Calculations on an AlAu(010) slab (Pnma, #62) (5.3 Å film) with PBEsol yield a DOS within ~0.2 eV of EF of 0.304 states/eV per atom.

With r2SCAN+rVV10, we obtain for a neutral As-on-Sb antisite (site 1 of 4) in Ga8AsSb7 (Amm2) (32-atom cell, from the pure elements) a formation energy of -0.26 eV.